HfTi2GeO8 (Pm), neutral H interstitial, 24-atom cell, from the pure elements; r²SCAN (remark: doubtful); energy of formation: 1.0 eV
Hf₉In₂Ga₂₅ (Imm2), intermediate pair; GGA-PBEsol; density of states within about 0.4 eV of the Fermi energy: 0.276 states/eV per atom; defect pairing energy (negative when pairing is favourable): -0.053 eV
USb (Pm3̄m), (110) surface plane, thickness t = 10.4 Å; rVV10; density of states within about 0.2 eV of the Fermi energy: 1.678 states/eV per atom; spin polarization near EF: 81.55 %; largest atomic spin magnetic moment: 2.643 μB
Hf₂WTiC₄ (R3m); r²SCAN; ΔHf: -0.8 eV atom⁻¹
Hf₄ZrC₄N (R3m), point defect Ti_{Zr}, 1/4 substitution; r²SCAN; substitution energy: 0.5 eV
YPd₇ (Fm3̄m); GAM (remark: doubtful); density of states within about 0.4 eV of the Fermi energy: 1.145 states/eV per atom
Zn₄Te₃Se (I4mm); rVV10; hole conductivity effective mass (directional harmonic mean): 0.260 mₑ; Voigt–Reuss–Hill shear modulus: 13.81 GPa; Hill Young's modulus EH: 34.83 GPa; maximum phonon frequency at Γ (simulation cell): 211.2 cm-1; energy of mixing ΔE_mix (reference states: ZnTe and ZnSe, both in space group P4/nmm): 5.375 meV atom⁻¹; isotropic Poisson ratio (VRH): 0.261
AgCd₂GaSe₄ (I4̄2m); CAM-B3LYP; calculated largest energy gap near the Fermi level: 3.811 eV; calculated gap between the highest occupied and lowest unoccupied levels: 3.811 eV [experimental value: AgCd2GaSe4 (phase not stated): band gap 1.74 eV (77 K, approximate value)]
La₃In₃Ga (P1̄), neutral point defect V_{Ga}, supercell of 28 atoms; r²SCAN+rVV10; density of states within about 0.4 eV of the Fermi energy: 0.851 states/eV per atom
RhPtPd₆ (P4/mmm), neutral point defect V_{Rh}, supercell of 32 atoms; r²SCAN; density of states within about 0.4 eV of the Fermi energy: 1.631 states/eV per atom
Ir₇NiSn₃Ge (Cm); HSEsol (remark: doubtful: it includes the strain energy of another functional's geometry); energy of mixing ΔE_mix (reference states: Ir₇NiGe₄ and Ir₇NiSn₄, both in space group C2/m): 18.84 meV atom⁻¹
BaFeCoP₂ (I4̄m2); r²SCAN; density of states within about 0.4 eV of the Fermi energy: 0.469 states/eV per atom
Mg2Cd3S4Te (R3m), (11-20) surface, 8.3 Å film; r²SCAN; γ_surf: 0.4 J/m^2
Ag₂AlTe₃ (Cc), point defect Cl_{Te} (site 3 of 3), 1/18 substitution; MGGAC; density of states within about 0.4 eV of the Fermi energy: 0.450 states/eV per atom
CaB2H8 (P42/m); MVS; calculated largest energy gap near the Fermi level: 5.920 eV; calculated gap between the highest occupied and lowest unoccupied levels: 5.920 eV
TaNb₂Co₉ (R3̄m); MACE-MPA-0 (machine-learned potential); lowest q = 0 optical phonon frequency ν_opt (minus sign if imaginary): 83.56 cm-1
KBa3Ru2O9 (P-3m1), C substituting for O (5-fold site), 1 in 18; GGA-PBEsol (remark: not the ground state); density of states within about 0.4 eV of the Fermi energy: 0.400 states/eV per atom; spin polarization near EF: 39.98 %; total spin magnetic moment of the cell: 6.085 μB; largest atomic spin magnetic moment: 1.170 μB
CdAl₂SnO₆ (R3), neutral point defect V_{Sn}, 40-atom simulation cell, with respect to the elemental phases; GGA-PBEsol; energy of formation: 10.0 eV
WRu₃CoSi₅ (P4mm); PET-OMat-S (machine-learned potential); ΔHf: -0.4 eV atom⁻¹
Cs₅H₄Br (C2/m), neutral point defect V_{H} (site 2 of 2), supercell of 30 atoms; GGA-PBEsol; total spin magnetic moment of the cell: 1 μB; largest atomic spin magnetic moment: 0.025 μB
Mo2Al (P-3m1); HSE06 (remark: doubtful: it includes the strain energy of another functional's geometry); ΔHf: -0.2 eV atom⁻¹
TaIr (Pmma), Ti substituting for Ir (site 1 of 2), 1 in 12; LDA; density of states within about 0.4 eV of the Fermi energy: 0.804 states/eV per atom
CrRh2 (P63/mmc), (10-10) surface, 4.6 Å film; r²SCAN (remark: doubtful); work function Φ: 4.6 eV
NiSiP2 (P3m1), (11-20) surface, 5.2 Å film; HSE06 (remark: doubtful); calculated minimum direct band gap: 0.639 eV
ScIrGa (Pnma), (100) surface, 12.6 Å film; r²SCAN+rVV10; density of states within about 0.2 eV of the Fermi energy: 0.601 states/eV per atom
BaSrAl₄O₈ (Imm2), neutral point defect V_{O} (site 1 of 3), supercell of 28 atoms; RS-DDH; calculated largest energy gap near the Fermi level: 5.623 eV; calculated gap between the highest occupied and lowest unoccupied levels: 5.623 eV
Ag6Cu3Al2In (C2/m); GGA-PBEsol; bulk modulus K: 123 GPa
NaBa₃Ru₂O₉ (P6₃/mmc); LDA (remark: not the ground state; doubtful: it includes the strain energy of another functional's geometry); ΔHf: -2.3 eV atom⁻¹
Ca3TaNb3N8 (R-3m); GGA-PBEsol; density of states within about 0.4 eV of the Fermi energy: 0.243 states/eV per atom
Y₆MnAs₂ (P6̄2m), (101̄0) surface plane, thickness t = 6.7 Å; GGA-PBEsol; γ_surf: 1.0 J/m^2
CaHI (P4/nmm), two-dimensional (2D) nanosheet, 2-layer slab; HSE06+D3; calculated minimum direct band gap: 4.953 eV
AgCdInS3 (Cm), (010) surface, 8.1 Å film; HISS; calculated bandgap energy: 2.7 eV